gallium(III) nitride, H-on-N substitution (H_{N}) by DFT-HSE06 (remark: the host's gap may be too narrow) => transition level above valence band (+2/0) 2.28 eV, transition level below conduction band (+2/0) 0.93 eV
solid In(C7H14NOS)3 (C7H14NOS has SMILES CC(C)N(C(=O)[S-])C(C)C), molecular crystal, space group P-1, 2 formula units per primitive cell by PBE0-D4//rev-vdW-DF2 (remark: the same calculation in rev-vdW-DF2 missed its lab check on differences between like compounds; melting and decomposition are ignored; this method overstates metal-organics' vapor pressures, on average over tenfold; a very soft mode may overstate the entropy and pressure) => log10 of the vapor pressure in Pa (25 °C) -6.8, log10 of the vapor pressure in Pa (200 °C) 3.6, log10 of the vapor pressure in Pa (250 °C) 5.3, log10 of the vapor pressure in Pa (300 °C) 6.6, sublimation temperature at a vapor pressure of 1 Torr 436 K
porous organosilicate glass (SiCOH) with a CH3:Si ratio of 2:3 (Si27C18O45H54 model), one HF molecule by r2SCAN+rVV10 (remark: not checked against measurements; the glass is a bond-switching model) => solution energy at the lowest site (from the free gas, negative if bound, median over 5 cells) -0.51 eV, solution energy at the lowest site with zero-point energy (from the free gas, negative if bound, median over 5 cells) -0.44 eV
bixbyite In2O3 in Ia-3, As on O's site by DFT-r2SCAN => distance from the As atom to its nearest neighbour, O (charge +5) 1.77 Å, displacement of the As atom from the lattice site (charge +5) 1.74 Å, distance from the As atom to its nearest neighbour, O (charge +4) 1.79 Å, displacement of the As atom from the lattice site (charge +4) 1.79 Å, distance from the As atom to its nearest neighbour, O (charge +3) 1.83 Å, displacement of the As atom from the lattice site (charge +3) 1.73 Å
gaseous ZrCl(OH)3, name: chlorotrihydroxozirconium by CCSD(T)//ωB97X-D3(BJ) (remark: not checked against measurements; a structure keeps a stray imaginary mode) => adiabatic ionization energy 10.59 eV
COS adsorbed on Si(100)-(2×1) with one OH and one H per dimer, all OH on the same side of the row, coverage 0.85 per nm², intact by RPBE-D3//r2SCAN+rVV10 (remark: not checked against measurements; at best metastable, as a reacted form is lower in r2SCAN+rVV10) => adsorption energy (negative if bound) -0.23 eV
an As dangling bond (backed by one As, one Ga and one In) near the interface of Al2O3 on As-terminated In0.5Ga0.5As(001), 1.3 Å into the In0.5Ga0.5As from interface 1, the upper As-terminated (001) face of In0.5Ga0.5As against Al2O3, total charge 0, reaction: As-H + H2O → As-OH + H2 by r2SCAN+rVV10 + transition-state theory with a kT/h prefactor (remark: one path at one site in one model; an end point may not be fully relaxed; more than one step, with one saddle converged; not checked against measurements) => log10 of the zero-point-corrected forward rate per second (at 125 °C) -5.4, log10 of the zero-point-corrected forward rate per second (at 400 °C) 2.3
gas-phase DI channel e⁻ + YCl3(PH3) → 2e⁻ + YCl2(PH3)⁺ + Cl by B2GP-PLYP-D3(BJ)//ωB97X-D3(BJ) (remark: not checked against measurements) => thermochemical threshold energy at 0 K 11.31 eV